1. monoclinic (P21/c) Hf0.5Zr0.5O2 with La on 3.12% of the cation sites and P on 3.12% of the cation sites, stress-free, one quasi-random Hf15Zr15LaPO64 cell: HSE06 (remark: not checked against measurements) pseudocubic lattice parameter, shortest axis 5.173 Å, length of the middle pseudocubic axis 5.176 Å, largest of the three pseudocubic cell lengths 5.349 Å
2. polar orthorhombic (Pca21) HfO2 with Sc on 6.25% of the cation sites and compensating vacancies on 1.56% of the O sites, clamped to the polar phase's (111) plane at -2% biaxial strain, in its own lowest orientation, one quasi-random Hf30Sc2O63 cell: r2SCAN (remark: not checked against measurements) pseudocubic lattice parameter, shortest axis 5.002 Å, length of the middle pseudocubic axis 5.038 Å, largest of the three pseudocubic cell lengths 5.191 Å
3. antipolar o-phase of ZrO2 with space group P 2_1/b 2_1/c 2_1/a (Pbca), on a (011) polar-phase template at -2% epitaxial strain, each phase in its own minimum-energy orientation: r²SCAN+rVV10 (remark: not checked against measurements) pseudocubic lattice parameter, shortest axis 5.040 Å, length of the middle pseudocubic axis 5.074 Å, largest of the three pseudocubic cell lengths 5.165 Å
4. P42/nmc-phase Hf0.5Zr0.5O2 whose cation sites are 6.25% Y and whose anion sites are 3.12% H, zero external stress, random alloy modelled by one Hf15Zr15Y2O62H2 SQS: LDA (remark: not checked against measurements) pseudocubic lattice parameter, shortest axis 5.027 Å, length of the middle pseudocubic axis 5.041 Å, largest of the three pseudocubic cell lengths 5.098 Å
5. Gd-substituted Pbca HfO2 (antipolar orthorhombic), Gd/(all cations) = 6.25%, compensating O vacancy site fraction = 1.56%, polar-phase (111) in-plane lattice, ε∥ = +1%, this phase in its lowest-energy epitaxial orientation, single quasirandom Hf30Gd2O63 supercell: PBEsol (remark: not checked against measurements) pseudocubic lattice parameter, shortest axis 5.067 Å, length of the middle pseudocubic axis 5.091 Å, largest of the three pseudocubic cell lengths 5.246 Å
6. monoclinic P21/c HfO2 with 6.25% cation-site Tb doping and 1.56% of O sites vacant for charge compensation, zero external stress, random alloy modelled by one Hf30Tb2O63 SQS: r²SCAN+rVV10 (remark: not checked against measurements) pseudocubic lattice parameter, shortest axis 5.132 Å, length of the middle pseudocubic axis 5.191 Å, largest of the three pseudocubic cell lengths 5.296 Å
7. antipolar Pbca phase of HfO2 with 3.12% cation-site Y and 1.56% anion-site H substitution, zero external stress, random alloy modelled by one Hf31YO63H SQS: LDA (remark: not checked against measurements) pseudocubic lattice parameter, shortest axis 4.957 Å, length of the middle pseudocubic axis 5.011 Å, largest of the three pseudocubic cell lengths 5.180 Å
8. Pbca HfO2 with 6.25% La cation-site substitution, 1.56% compensating O-site vacancies and 3.12% uncompensated O-site vacancies, zero external stress, random alloy modelled by one Hf30La2O61 SQS: r2SCAN (remark: not checked against measurements) pseudocubic lattice parameter, shortest axis 5.022 Å, length of the middle pseudocubic axis 5.094 Å, largest of the three pseudocubic cell lengths 5.256 Å
9. Ga-substituted Pbca ZrO2 (antipolar orthorhombic), Ga/(all cations) = 6.25%, compensating O vacancy site fraction = 1.56%, polar-phase (111) in-plane lattice, ε∥ = +2%, this phase in its lowest-energy epitaxial orientation, single quasirandom Zr30Ga2O63 supercell: LDA (remark: not checked against measurements) pseudocubic lattice parameter, shortest axis 5.022 Å, length of the middle pseudocubic axis 5.068 Å, largest of the three pseudocubic cell lengths 5.227 Å
10. monoclinic (P21/c) Hf0.5Zr0.5O2 with Sc on 6.25% of the cation sites and P on 6.25% of the cation sites, stress-free, one quasi-random Hf14Zr14Sc2P2O64 cell: r2SCAN (remark: not checked against measurements) pseudocubic lattice parameter, shortest axis 5.138 Å, length of the middle pseudocubic axis 5.178 Å, largest of the three pseudocubic cell lengths 5.356 Å
11. monoclinic HfO2 (P21/c) with Sr on 3.12% of its metal sites, 1.56% of its O sites vacant as charge compensation and an extra 3.12% vacant without it, zero external stress, random alloy modelled by one Hf31SrO61 SQS: HSE06 (remark: not checked against measurements) pseudocubic lattice parameter, shortest axis 5.129 Å, length of the middle pseudocubic axis 5.183 Å, largest of the three pseudocubic cell lengths 5.299 Å
12. P42/nmc tetragonal Hf0.5Zr0.5O2 containing 3.12% barium and 6.25% tantalum on the metal sites, zero external stress, random alloy modelled by one Zr15Hf14Ta2BaO64 SQS: LDA (remark: not checked against measurements; the tetragonal cell is distorted, and is tetragonal only on average) pseudocubic lattice parameter, shortest axis 5.057 Å, length of the middle pseudocubic axis 5.063 Å, largest of the three pseudocubic cell lengths 5.119 Å